Calculated properties

Calculations on BeICl (space group No. 12) with r²SCAN+rVV10 yield a hole eff. mass (b direction) of 4.0 m₀, a hole eff. mass (22° from [10−1]) of 5.0 m₀ and a hole eff. mass (25° from [101]) of 7.6 m₀.
Calculations on BaCaMo2O8 (space group No. 119) with DFT (r2SCAN) yield an effective hole mass parallel to the ab plane of 2.8 m₀ and a c-axis hole mass mh,c of 3.9 m₀.